When Mo5Pt3 in Cmmm is calculated with DFT-r2SCAN, the density of states within about 0.2 eV of the Fermi level is 0.689 states/eV per atom.